First-principles data

ωB97M-V/C-PCM//B3LYP-D4 gives the aqueous cleavage of the Si-H bond of Si(OH)F2-H by F⁻ (3 further explicit waters, etchant at 1 mol/L, associative path) (remark: this method missed its lab check; the change with temperature is unreliable) a log10 k (Eyring, per bond, k in s⁻¹, 80 °C, 1 M etchant) of -3.3.

DLPNO-CCSD(T)/CBS//B3LYP-D4 plus ωB97M-V/SMD solvation gives oxidation by aqueous peracetic acid (PAA) of the Si-H bond in silicon modeled as a SiH2(SiH3)-H cluster (explicit solvation by 3 extra waters, 1 molar etchant, oxidation in more than one elementary step) (remark: this method missed its lab check; the change with temperature is unreliable) a log10 k (Eyring, per bond, k in s⁻¹, 80 °C, 1 M etchant) of -9.9.

PBE0-D3(BJ)/SMD//B3LYP-D4 predicts that the aqueous cleavage of the Si-F bond of Si(OSiH3)(OH)2-F (a cluster model of fluorinated SiO2) by acid hydrolysis with H3O⁺ (3 further explicit waters, etchant at 1 mol/L, associative path) (remark: this method missed its lab check; the change with temperature is unreliable; probably too high, as the hydronium must stay beside the bond) has a log10 k (Eyring, per bond, k in s⁻¹, 80 °C, 1 M etchant) of -3.8 and a log10 k (Eyring, per bond, k in s⁻¹, 160 °C, 1 M etchant) of -2.7.

LC-ωPBE-D3(BJ)/SMD//B3LYP-D4 predicts that the aqueous cleavage of the Si-O bond of Si(OSi(OH)3)2(OH)-OSi(OH)3 (a cluster model of SiO2) by acid hydrolysis with H3O⁺ (explicit solvation by 3 further H2O, 1 mol dm⁻³ etchant, by an associative mechanism) (remark: this method missed its lab check; the change with temperature is unreliable; probably too high, as the hydronium must stay beside the bond) has a log10 k (Eyring, per bond, k in s⁻¹, 80 °C, 1 M etchant) of -3.5 and a log10 k (Eyring, per bond, k in s⁻¹, 160 °C, 1 M etchant) of -2.7.

LC-ωPBE-D3(BJ)/SMD//B3LYP-D4 gives the aqueous cleavage of the Si-N bond of Si(NH2)2-NH in the ring Si(NH2)2NH(SiH2NH)2 (a cluster model of silicon nitride) by OH⁻ (3 further explicit waters, etchant at 1 mol/L, associative path) (remark: this method missed its lab check; the change with temperature is unreliable; ωB97M-V's Si-N barriers are far below those from measured etch rates) a log10 k (Eyring, per bond, k in s⁻¹, 80 °C, 1 M etchant) of 1.3.

DLPNO-CCSD(T)/CBS//B3LYP-D4 plus ωB97M-V/SMD solvation predicts that the aqueous cleavage of the Si-N bond of SiCl(OH)2-NHSiH3 (a cluster model of nitride with leftover Cl) by HF (explicit solvation by 3 further H2O, 1 mol dm⁻³ etchant, by an associative mechanism) (remark: this method missed its lab check; the change with temperature is unreliable; ωB97M-V's Si-N barriers are far below those from measured etch rates) has a log10 k (Eyring, per bond, k in s⁻¹, 80 °C, 1 M etchant) of 3.4.

r2SCAN-D4/SMD//B3LYP-D4 predicts that aqueous Si–N bond cleavage by F⁻ at a SiH-NH corner site of the Si4(NH)6 cage model of silicon nitride (other corners H-terminated) (explicit solvation by 3 further H2O, 1 mol dm⁻³ etchant, by an associative mechanism) (remark: this method missed its lab check; the change with temperature is unreliable; ωB97M-V's Si-N barriers are far below those from measured etch rates) has a log10 k (Eyring, per bond, k in s⁻¹, 80 °C, 1 M etchant) of 3.9.

ωB97M-V/C-PCM//B3LYP-D4 predicts that the aqueous cleavage of the Si-Ge bond of Si(OSiH3)(GeH3)2-GeH3 (a cluster model of SiGe under its native oxide) by F⁻ (explicit solvation by 3 further H2O, 1 mol dm⁻³ etchant, by an associative mechanism) (remark: this method missed its lab check; the change with temperature is unreliable; ωB97M-V's barriers for Ge and SiGe are far above those from measured etch rates) has a log10 k (Eyring, per bond, k in s⁻¹, 80 °C, 1 M etchant) of 2.5.

ωB97M-V/C-PCM//B3LYP-D4 predicts that the aqueous cleavage of the Si-H bond of Si(GeH3)F2-H (a cluster model of SiGe) by F⁻ (3 further explicit waters, etchant at 1 mol/L, associative path) (remark: this method missed its lab check; the change with temperature is unreliable) has a log10 k (Eyring, per bond, k in s⁻¹, 80 °C, 1 M etchant) of 0.7.

PBE0-D3(BJ)/SMD//B3LYP-D4 gives the aqueous oxidation of the Ge-Si bond of Ge(SiH3)(OH)2-SiH3 (a cluster model of SiGe) by peracetic acid with HF (3 further explicit waters, etchant at 1 mol/L, its parts already together, multistep oxidation) (remark: this method missed its lab check; the change with temperature is unreliable; ωB97M-V's barriers for Ge and SiGe are far above those from measured etch rates) a log10 of the Eyring rate constant per bond (s⁻¹) at 80 °C and 1 M preassociated etchant of 0.0.

PBE0-D3(BJ)/SMD//B3LYP-D4 gives the aqueous cleavage of the Si-H bond of Si(OSiH3)2(SiH3)-H (a cluster model of silicon's native oxide) by F⁻ (3 further explicit waters, etchant at 1 mol/L, associative path) (remark: this method missed its lab check; the change with temperature is unreliable) a log10 k (Eyring, per bond, k in s⁻¹, 80 °C, 1 M etchant) of 1.5.

LC-ωPBE-D3(BJ)/SMD//B3LYP-D4 predicts that the reaction of the In2O3 model cluster In(OH)2(H2O)-OIn(OH)2(H2O) with HF2⁻ and NH4⁺ in water that breaks the In–O bond (microsolvated by 3 additional H2O, c(preassociated etchant) = 1 mol/L, entering ligand first adds to the metal center) (remark: this method missed its lab check; the change with temperature is unreliable; rough, as its top isn't a saddle; the metal has fewer neighbors than in many solids, so may react far more easily than its film; the metal may hold too few waters; ωB97M-V's barriers on metals are below measured ones; forms with a further bridge, which can be much lower, were left out) has a log10 of the Eyring rate constant per bond (s⁻¹) at 80 °C and 1 M preassociated etchant of 7.0.

LC-ωPBE-D3(BJ)/SMD//B3LYP-D4 gives Si–Si bond rupture in aqueous medium with HF as the etching species (silicon represented by the cluster SiH(OH)2–SiH3) (explicit solvation by 3 further H2O, 1 mol dm⁻³ etchant, by an associative mechanism) (remark: this method missed its lab check; the change with temperature is unreliable) a log10 k (Eyring, per bond, k in s⁻¹, 80 °C, 1 M etchant) of -1.4.

ωB97M-V/C-PCM//B3LYP-D4 predicts that water-induced Ge–Sn bond scission in aqueous Ge(OH)3-SnH3 (a molecular model of GeSn) (associative reaction in pure water with 3 more waters included explicitly) (remark: this method missed its lab check; the change with temperature is unreliable) has a log10 of the per-bond transition state theory rate in s⁻¹ at 80 °C in pure H2O of -8.5 and a log10 of the per-bond transition state theory rate in s⁻¹ at 160 °C in pure H2O of -6.1.

ωB97M-V/C-PCM//B3LYP-D4 predicts that the aqueous cleavage of the Si-F bond of Si(SiH3)3-F (a cluster model of silicon after a halogen's etch) by H3PO4 (3 further explicit waters, etchant at 1 mol/L, associative path) (remark: this method missed its lab check; the change with temperature is unreliable) has a log10 k (Eyring, per bond, k in s⁻¹, 80 °C, 1 M etchant) of 1.5 and a log10 k (Eyring, per bond, k in s⁻¹, 160 °C, 1 M etchant) of 1.7.

LC-ωPBE-D3(BJ)/SMD//B3LYP-D4 predicts that aqueous In-N scission with OH⁻ as the etching species (In(OH)2(H2O)-NH2 cluster for InN) (with 3 extra water molecules treated explicitly, 1 mol L⁻¹ etchant, via hydrolysis) (remark: this method missed its lab check; the change with temperature is unreliable; the metal has fewer neighbors than in many solids, so may react far more easily than its film; the metal may hold too few waters; ωB97M-V's barriers on metals are below measured ones) has a log10 k (Eyring, per bond, k in s⁻¹, 80 °C, 1 M etchant) of 8.8.

PBE0-D3(BJ)/SMD//B3LYP-D4 predicts that H3PO4-assisted hydrolysis of the Si–N bond in the silicon nitride cluster model Si(OH)3-NHSiH3 in aqueous solution (explicit solvation by 3 further H2O, 1 mol dm⁻³ etchant, by an associative mechanism) (remark: this method missed its lab check; the change with temperature is unreliable; ωB97M-V's Si-N barriers are far below those from measured etch rates) has a log10 k (Eyring, per bond, k in s⁻¹, 80 °C, 1 M etchant) of 5.1 and a log10 k (Eyring, per bond, k in s⁻¹, 160 °C, 1 M etchant) of 4.5.

ωB97M-V/C-PCM//B3LYP-D4 predicts that Si–N bond cleavage by aqueous OH⁻ in the silicon nitride cluster model Si(NH2)2F-NH2 (explicit solvation by 3 further H2O, 1 mol dm⁻³ etchant, by an associative mechanism) (remark: this method missed its lab check; the change with temperature is unreliable; ωB97M-V's Si-N barriers are far below those from measured etch rates) has a log10 k (Eyring, per bond, k in s⁻¹, 80 °C, 1 M etchant) of 0.8.

PBE0-D3(BJ)/SMD//B3LYP-D4 gives the aqueous oxidation of the Si-Si bond of Si(SiH3)(OH)F-SiH3 (a cluster model of silicon) by H2O2 (3 further explicit waters, etchant at 1 mol/L, multistep oxidation) (remark: this method missed its lab check; the change with temperature is unreliable) a log10 k (Eyring, per bond, k in s⁻¹, 80 °C, 1 M etchant) of 0.0.

ωB97M-V/C-PCM//B3LYP-D4 predicts that the aqueous cleavage of the Si-N bond of Si(NH2)2F-N(SiH3)2 (a cluster model of silicon nitride) by acid hydrolysis with H3O⁺ (3 further explicit waters, etchant at 1 mol/L, associative path) (remark: this method missed its lab check; the change with temperature is unreliable; probably overstates the barrier, as another protonated group would leave first; ωB97M-V's Si-N barriers are far below those from measured etch rates) has a log10 k (Eyring, per bond, k in s⁻¹, 80 °C, 1 M etchant) of 3.9 and a log10 k (Eyring, per bond, k in s⁻¹, 160 °C, 1 M etchant) of 5.0.

PBE0-D3(BJ)/SMD//B3LYP-D4 gives rupture of the Si–Ge linkage of Si(GeH3)(OH)2-GeH3 (a molecular model of SiGe) on attack by HF together with CH3COOH in water (with 3 extra water molecules treated explicitly, 1 mol L⁻¹ preassembled etchant, via an associative pathway) (remark: this method missed its lab check; the change with temperature is unreliable; ωB97M-V's barriers for Ge and SiGe are far above those from measured etch rates) a log10 of the Eyring rate constant per bond (s⁻¹) at 80 °C and 1 M preassociated etchant of 3.1.

ωB97M-V/C-PCM//B3LYP-D4 predicts that water-induced Ga–N bond scission in aqueous GaCl2(H2O)-NH2 (a molecular model of GaN) (hydrolytic cleavage in neat water with 3 additional explicit waters) (remark: this method missed its lab check; the change with temperature is unreliable; the metal has fewer neighbors than in many solids, so may react far more easily than its film; the metal may hold too few waters; ωB97M-V's barriers on metals are below measured ones) has a log10 of the per-bond transition state theory rate in s⁻¹ at 80 °C in pure H2O of 5.1 and a log10 of the per-bond transition state theory rate in s⁻¹ at 160 °C in pure H2O of 5.2.

PBE0-D3(BJ)/SMD//B3LYP-D4 gives aqueous Ge-Si scission with HF2⁻ as the etching species (GeH(SiH3)F-SiH3 cluster for SiGe) (explicit solvation by 3 further H2O, 1 mol dm⁻³ etchant, by an associative mechanism) (remark: this method missed its lab check; the change with temperature is unreliable; rough, as its top isn't a saddle; ωB97M-V's barriers for Ge and SiGe are far above those from measured etch rates) a log10 k (Eyring, per bond, k in s⁻¹, 80 °C, 1 M etchant) of -10.8.

LC-ωPBE-D3(BJ)/SMD//B3LYP-D4 gives the aqueous cleavage of the Hf-O bond of Hf(OH)3-OTi(OH)3 (a cluster model of doped or mixed HfO2) by OH⁻ (with 3 extra water molecules treated explicitly, 1 mol L⁻¹ etchant, via hydrolysis) (remark: this method missed its lab check; the change with temperature is unreliable; the metal has fewer neighbors than in many solids, so may react far more easily than its film; the metal may hold too few waters; ωB97M-V's barriers on metals are below measured ones; forms with a further bridge, which can be much lower, were left out) a log10 k (Eyring, per bond, k in s⁻¹, 80 °C, 1 M etchant) of 2.4.